Calculated properties

Calculations on cubic TaNb6Sb [Pm-3] with DFT-r2SCAN yield a net spin moment of 0.00 μB/atom. Calculations on the (001) monoclinic Pd16B3 surface [C2/c] with RPBE (remark: on the Pd8B side of (001), next to Pd) yield a RPBE activation energy for O2* dissociation of 0.233 eV and a RPBE energy of O2 fragments coadsorbed on neighboring sites of -1.24 eV. Calculations on S at an interstitial site in tetragonal Hg2Cd2ZnSe5 [I-4m2] with the study of a defect (r²SCAN+rVV10, against HSE06's band edges) yield a defect formation enthalpy at mid-gap E_F under the growth conditions most favourable to the defect of 1.57 eV and an interstitial formation energy at mid-gap (elemental reference) of 1.28 eV. With DFT-r2SCAN, we obtain for the (321) cubic LiSr4B3N6 surface [Im-3m] (remark: may be polar) a surface energy σ of 1.14 J/m2. Calculations on the (101) orthorhombic TmPtGa surface [Pnma] with RPBE (remark: on (101), next to Ga, Pt and Tm) yield a RPBE energy of N2 fragments coadsorbed on neighboring sites of 0.06 eV. Calculations on monoclinic TiSi2O6 [C2] with r²SCAN+rVV10 yield a volume of 13.7 Å3/atom. With the study of a defect (r²SCAN, against HSE06's band edges), we obtain for Si-site Co in tetragonal MgBeSi2P4 [I-4] a defect formation enthalpy at mid-gap E_F under the growth conditions most favourable to the defect of 2.14 eV and a defect formation energy at mid-gap on the lowest-energy site under the most favorable growth conditions of 2.14 eV. Calculations on monoclinic Cd3Se2S [Cc] with r²SCAN+rVV10 yield a net spin moment of 0.00 μB/atom. With DFT-r2SCAN, we obtain for cubic HfOsSb [F-43m] a ΔE_f of -0.42 eV per atom. With r²SCAN+rVV10, we obtain for NiAs-type ScTe a mass density of 5.66 g cm⁻³, an energy relative to the most stable decomposition products of -16 meV atom⁻¹, a cohesive energy (E_coh) of 4.72 eV per atom and a total DOS at the Fermi energy of 0.68 per eV per atom. In experiments on ScTe (P63/mmc), the density is 5.65 g/cm³ (hexagonal, 298 K). With r²SCAN+rVV10, we obtain for the (111) orthorhombic YAu surface [Cmcm] a workfunction of 3.48 eV. Calculations on orthorhombic La3Pd3Al [Cmcm] with DFT-r2SCAN yield a volume of 24.1 Å3/atom. Calculations on orthorhombic SmTiO3 [Pnma] with r²SCAN+U yield a mass density of 6.79 g cm⁻³ and an energy relative to the most stable decomposition products of -61 meV atom⁻¹. With DFT-r2SCAN, we obtain for trigonal Fe3GaSi2 [P-3m1] a bulk modulus of 252 GPa. Calculations on orthorhombic La2SnSb [Cmcm] with DFT-r2SCAN yield a volume of 34.0 Å3/atom. With r²SCAN+rVV10, we obtain for monoclinic SiTeS [P2_1/c] a bulk modulus of 14 GPa.